Simulation summary

Compound, Space group, Method, Remark, Formation energy from the elements [eV atom⁻¹], measured
stishovite (SiO2), P42/mnm, LDA, -, -3.16, "formation enthalpy -874.4 kJ/mol (stishovite, 298 K)"
TaWCrC, #187, MACE-MPA-0 (machine-learned potential), -, 0.03, -
Li6GeWS8, P-42m, r2SCAN, -, -1.03, -
Ga2B3N3Sb2, #8, PET-MAD-S 1.6 (machine-learned potential), -, 0.02, -
AuPb2Sn2, #37, PBEsol, -, -0.07, -
RuNi2Si, #225, PBEsol, doubtful: it includes the strain energy of another functional's geometry, -0.10, -
W3MoSe4Te4, #25, PBE+D3(BJ), -, -0.35, -
Mg3S2Se, #156, MACE-MPA-0 (machine-learned potential), -, -1.36, -
HfSi2N4, #6, LDA, doubtful: it includes the strain energy of another functional's geometry, -1.58, -
Pt2IrNiSi4, #6, PBEsol, doubtful: it includes the strain energy of another functional's geometry, -0.69, -
Sn2Ge5Si5, #1, PET-OMAD-S (machine-learned potential), -, 0.08, -
Hf2BO, #166, PBE, -, -1.60, -
MgZnO2, P3m1, revPBE, -, -1.98, -
Cd3S2Se, #157, r2SCAN, doubtful: it includes the strain energy of another functional's geometry, -0.77, -
Ba4Mg3CoF16, #8, PBE+U, -, -3.85, -
MoReS4, P-6m2, LDA, doubtful: it includes the strain energy of another functional's geometry, -0.76, -